[HSE06 on r²SCAN geometries] hafnium oxide, primary O recoil, 192-atom baddeleyite supercell (monoclinic, a < b < c, β = 99°) at 0 K, recoiling atom bonded to 3 Hf, launched along [-0.48 0.21 1] 46° away from a bonded-neighbour direction, passing the O atom 2.5 Å ahead at 1.1 Å, one trajectory, recoil energy 88.7 eV (remark: not checked against measurements): total formation energy of the relaxed residual defects = 5.19 eV
[r²SCAN with HSE06 band edges] wurtzite BeO in P63mc, Rh on Be's site, in the growth that favours it most, with chemical potentials relative to the elements of 0 eV for Rh and -4.42 eV for Be (remark: an unsure finite-size correction; not checked against measurements): defect formation energy at the valence band maximum (q = +3) = -0.97 eV, defect formation energy at the valence band maximum (q = +2) = -0.43 eV, defect formation energy at the valence band maximum (q = -3) = 24.98 eV
[ωB97M-V/C-PCM//B3LYP-D4] aqueous-phase scission of the silicon–germanium bond in Si(GeH3)(OH)2-GeH3 (a molecular model for SiGe) by the OH⁻ ion, 1 M etchant, 6 more waters treated explicitly, associative channel (remark: this method missed its lab check): Gibbs free energy of the reactant complex relative to the separated reactants at 25 °C = -27.8 kJ/mol, Gibbs free energy of the first transition state (Si-O bond formation and H transfer) relative to the separated reactants at 25 °C = 32.8 kJ/mol, relative Gibbs energy of intermediate 1 (adduct, 25 °C, separated reactants = 0) = -8.7 kJ/mol, relative free energy of TS2 at 25 °C (Si-Ge cleavage, separated reactants taken as zero) = -3.8 kJ/mol, Gibbs free energy of the second intermediate (bond cleaved, new group on the central atom) relative to the separated reactants at 25 °C = -48.5 kJ/mol, ΔG(TS3, H transfer) vs. separated reactants at 25 °C = -39.3 kJ/mol
[r2SCAN] glassy In2O3, O atom (bonded to 3 In; to 4 In without the defect; 2.57 Å from the defect) at two interstitial H from a split H2 (charge 0; as one H on metal and a hydroxyl; the metals nearest to either H are In at 1.9 Å, In at 2.1 Å, In at 2.6 Å, In at 2.6 Å and In at 3.1 Å) (remark: such values missed their lab check; a learned potential made the glass; includes a lasting rearrangement of the glass): ¹⁷O quadrupolar coupling constant C_Q = 3.42 MHz, asymmetry parameter of the nuclear quadrupole interaction = 0.45
[PBEsol on HSE06 geometries] beta-gallium oxide, defect pair of carbon substituting for oxygen and a lithium interstitial, charge 0, spin 1/2, on the O site with 4 Ga at a mean 2.01 Å, about C1 symmetry, nucleus: C with 4 Ga at 1.92 to 2.23 Å and 1 Li at 2.17 Å, part of the defect and with the most spin (remark: this charge is never the stable one): A_iso(¹³C) = 49.5 MHz, dipolar part of the ¹³C hyperfine interaction, (A∥ − A_iso)/2 = 53.8 MHz, Voronoi atomic spin population ρ = 0.619 electrons
[LDA on PBEsol geometries] Ru60Al15C25 as a non-crystalline solid, liquid-quenched (remark: some light atoms bonded to each other; not fully relaxed; a learned potential made the glass): electronic DOS N(εF) per atom = 0.70 states/(eV atom)
[r²SCAN+rVV10] pristine α-Al2O3(1-102), etch step CH2F2(g) → CH2F (on 1 Al and 1 O) + F (on 1 Al) (CH2F2 breaking its C-F bond), in-plane cell area of 1.22 nm² (remark: not checked against measurements): activation energy Ea with respect to the adsorbed reactant state = 1.50 eV, TS energy relative to isolated reactants = 0.51 eV, Ea,rev = 2.55 eV
[HSE06 on r²SCAN geometries (VASP)] C in Fd-3m, interstitial Cu at the intrinsic stacking fault on (111), charge +1, relative to its lowest site in the bulk (remark: not checked against measurements): relative energy of the site adjacent to 6 carbon atoms at a distance of 1.1 Å from the middle of the fault = -1.340 eV